{"formula": "K2Se3 (potassium triselenide)", "sg": "Aea2", "xc": "an independent-particle absorption spectrum (r2SCAN+rVV10, shifted to HSE06's gap)", "photon energy at which absorption reaches 1 per μm [eV]": 1.61, "long-wave birefringence by independent particles": 0.620, "spread of the onset of absorption between polarisations [eV]": 0.60, "long-wave refractive index by independent particles": 2.32, "electronic permittivity by independent particles": 5.37, "limiting solar efficiency of a film 100 nm thick [%]": 21.0}
{"formula": "Al5Nb3O12", "sg": "Cmcm", "xc": "r2SCAN+rVV10 with independent particles and HSE06's gap, where absorption reaches 1 per μm", "remark": "by direct transitions alone, 0.18 eV above the indirect gap", "photon energy at which absorption reaches 1 per μm [eV]": 2.16}
{"formula": "YSb3Te7Se2", "sg": "C222_1", "xc": "an independent-particle absorption spectrum (r2SCAN, shifted to HSE06's gap)", "remark": "by direct transitions alone, 0.19 eV above the indirect gap", "photon energy at which absorption reaches 1 per μm [eV]": 1.27}
{"formula": "Zr4O7(O2)", "sg": "P1", "xc": "r2SCAN with independent particles and G0W0's gap, where absorption reaches 1 per μm", "remark": "by direct transitions alone, 0.08 eV above the indirect gap", "photon energy at which absorption reaches 1 per μm [eV]": 5.52}
{"formula": "CaSi2Se2", "sg": "P-3m1", "xc": "r2SCAN with independent particles and HSE06's gap, where absorption reaches 1 per μm", "photon energy at which absorption reaches 1 per μm [eV]": 1.30}
{"formula": "FeMoO3", "sg": "C2/m", "xc": "r2SCAN+U with independent particles and r2SCAN+U's gap, where absorption reaches 1 per μm", "remark": "by direct transitions alone, 0.41 eV above the indirect gap", "photon energy at which absorption reaches 1 per μm [eV]": 1.40}
{"formula": "DySBr", "sg": "Pmmn", "xc": "r2SCAN+rVV10 with independent particles and HSE06's gap, where absorption reaches 1 per μm", "remark": "0.48 eV above the gap", "photon energy at which absorption reaches 1 per μm [eV]": 4.23}
{"formula": "In2GaSiSe3", "sg": "P-3m1", "xc": "r2SCAN with independent particles and HSE06's gap, where absorption reaches 1 per μm", "photon energy at which absorption reaches 1 per μm [eV]": 1.34}
{"formula": "CdSc2S4", "sg": "Fd-3m", "xc": "r2SCAN+rVV10 with independent particles and HSE06's gap, where absorption reaches 1 per μm", "photon energy at which absorption reaches 1 per μm [eV]": 2.19}
{"formula": "Hg5S4O14", "sg": "C2", "case": "gap: HSE06, wavelength: 589, thickness: 500", "xc": "r2SCAN with independent particles and HSE06's gap, where absorption reaches 1 per μm", "remark": "by direct transitions alone, 0.09 eV above the indirect gap", "photon energy at which absorption reaches 1 per μm [eV]": 3.49}
{"formula": "AgScP2S6", "sg": "P-31c", "xc": "an independent-particle absorption spectrum (r2SCAN+rVV10, shifted to HSE06's gap)", "remark": "by direct transitions alone, 0.04 eV above the indirect gap", "photon energy at which absorption reaches 1 per μm [eV]": 3.00}
{"formula": "CaAgCdO3", "sg": "P-1", "xc": "r2SCAN with independent particles and HSE06's gap, where absorption reaches 1 per μm", "remark": "by direct transitions alone, 0.13 eV above the indirect gap", "photon energy at which absorption reaches 1 per μm [eV]": 0.82}
{"formula": "KLaP2S6", "sg": "P2_1/c", "xc": "an independent-particle absorption spectrum (r2SCAN+rVV10, shifted to HSE06's gap)", "remark": "by direct transitions alone, 0.07 eV above the indirect gap", "photon energy at which absorption reaches 1 per μm [eV]": 4.02}
{"formula": "YMoO3", "sg": "Pnma", "case": "gap: HSE06, wavelength: 633, thickness: 200", "xc": "r2SCAN+U with independent particles and HSE06's gap, where absorption reaches 1 per μm", "remark": "0.30 eV above the gap", "photon energy at which absorption reaches 1 per μm [eV]": 3.16}
{"formula": "Ba2CuO3", "sg": "P4_2/mmc", "xc": "r2SCAN+U with independent particles and r2SCAN+U's gap, where absorption reaches 1 per μm", "remark": "by direct transitions alone, 0.64 eV above the indirect gap", "photon energy at which absorption reaches 1 per μm [eV]": 1.61}
{"formula": "In2GaSiS3", "sg": "P-3m1", "xc": "r2SCAN with independent particles and HSE06's gap, where absorption reaches 1 per μm", "photon energy at which absorption reaches 1 per μm [eV]": 1.57}
{"formula": "LaTiO2N", "sg": "I212121", "case": "gap: HSE06, wavelength: 589, thickness: 500", "xc": "r2SCAN with independent particles and HSE06's gap, where absorption reaches 1 per μm", "remark": "by direct transitions alone, 0.03 eV above the indirect gap", "photon energy at which absorption reaches 1 per μm [eV]": 2.32}
{"formula": "Ge11S14", "sg": "Amm2", "xc": "r2SCAN+D4 with independent particles and HSE06's gap, where absorption reaches 1 per μm", "remark": "by direct transitions alone, 0.16 eV above the indirect gap", "photon energy at which absorption reaches 1 per μm [eV]": 1.78}
{"formula": "Bi2HfTiO7", "sg": "Imma", "xc": "r2SCAN with independent particles and HSE06's gap, where absorption reaches 1 per μm", "photon energy at which absorption reaches 1 per μm [eV]": 3.94}
{"formula": "CuNb2HS4", "sg": "Pmma", "xc": "r2SCAN with independent particles and HSE06's gap, where absorption reaches 1 per μm", "remark": "by direct transitions alone, 0.80 eV above the indirect gap", "photon energy at which absorption reaches 1 per μm [eV]": 1.79}
{"formula": "Ba2NdFeO6", "sg": "Fm-3m", "xc": "r2SCAN+U with independent particles and r2SCAN+U's gap, where absorption reaches 1 per μm", "remark": "0.34 eV above the gap", "photon energy at which absorption reaches 1 per μm [eV]": 1.32}
{"formula": "HfMo6S8", "sg": "P1", "xc": "an independent-particle absorption spectrum (r2SCAN, shifted to HSE06's gap)", "remark": "by direct transitions alone, 0.18 eV above the indirect gap", "photon energy at which absorption reaches 1 per μm [eV]": 1.40}
{"formula": "BiCrMoO6", "sg": "Pna21", "case": "gap: own, wavelength: 589, thickness: 500", "xc": "r2SCAN+U with independent particles and r2SCAN+U's gap, where absorption reaches 1 per μm", "remark": "by direct transitions alone, 0.19 eV above the indirect gap", "photon energy at which absorption reaches 1 per μm [eV]": 1.95}
{"formula": "La3AlTiTe7", "sg": "P63", "xc": "r2SCAN with independent particles and HSE06's gap, where absorption reaches 1 per μm", "photon energy at which absorption reaches 1 per μm [eV]": 1.31}